DFT results

r2SCAN predicts that Ge in Fd-3m (under a constant hydrostatic tension of 2 GPa, in shear on (111) along [11-2], other stresses relaxed, stress and strain counted from the hydrostatic state) has an interatomic distance of the Ge-Ge neighbours stretched most by the load at 17.5% strain in shear of 2.534 Å, an interatomic distance of the Ge-Ge neighbours stretched most by the load at 21% strain in shear of 2.542 Å, an interatomic distance of the Ge-Ge neighbours stretched most by the load at 24.5% strain in shear of 2.550 Å, an interatomic distance of the Ge-Ge neighbours stretched most by the load at 28% strain in shear of 2.557 Å, an interatomic distance of the Ge-Ge neighbours stretched most by the load at 31.5% strain in shear of 2.563 Å and an interatomic distance of the Ge-Ge neighbours stretched most by the load at 35% strain in shear of 2.573 Å.